Simulation summary

r²SCAN predicts that B2 cobalt monosilicide has a calculated Eg of 0.0 eV.

r2SCAN+U gives CdCrO(PO4) (C2/c) a calculated Eg of 2.3 eV.

HSE predicts that In4Sb3P (P-43m) has a calculated Eg of 0.4 eV.

r2SCAN+rVV10 predicts that CoGa2 (P4/mmm) has a calculated Eg of 0.0 eV.

r²SCAN predicts that ZnMoN2 (P6_3mc) has a calculated Eg of 0.1 eV.

HSE gives CuMg2InSe4 (Cm) a calculated Eg of 1.0 eV.

HSE gives Cs3TlF6 (I4/mmm) a calculated Eg of 5.1 eV.

HSE predicts that strontium bromide (SrBr2) (Pnma) has a calculated Eg of 5.6 eV.

HSE gives BiAlTeO6 (P312) a calculated Eg of 3.9 eV.

HSE gives cotunnite-type SrH2 (Pnma) a calculated Eg of 4.2 eV.

r²SCAN predicts that TaCuAl (Amm2) has a calculated Eg of 0.0 eV.

HSE predicts that LiH3As2O7 (C2/m) has a calculated Eg of 5.7 eV.

HSE gives CaGeTe2 (Pm) a calculated Eg of 1.3 eV.

r²SCAN predicts that wurtzite gallium arsenide (P6_3mc) has a calculated Eg of 1.0 eV. Experimentally, GaAs (cubic, F-43m) has a band gap of 1.42 eV (direct).

r2SCANh predicts that BaPd3P2 (C2/m) has a calculated Eg of 0.0 eV.

HSE predicts that CsSbO3 (R-3) has a calculated Eg of 4.4 eV.